Simulation summary

Compound; System; Method; Shortest adsorbate–surface Br–Ru distance [Å]; Longest Br–Ru bond length to the surface [Å]; Perpendicular height above the outermost heavy atom of the adsorbate-free substrate [Å]
(2×2)-O/Ru(0001) (0.25 ML, hcp hollow); Br atom (bonded to 3 Ru of the surface) of adsorbed atomic Br, θ = 0.99 nm⁻²; r2SCAN+rVV10; 2.60; 2.61; 1.0